First-principles data

With r²SCAN+rVV10, we obtain for the etch step (*N)2(*NH)Si(CH3) + HF(g) → (*N)2(*NH)SiF + CH4(g) (HF replacing CH3) on β-Si3N4(0001) with surface group densities of 6.0 nm⁻² for NH2 and 6.0 nm⁻² for NH (simulation box with 1.50 nm² in-plane area) a newly formed Si–F bond distance in the product state of 1.62 Å.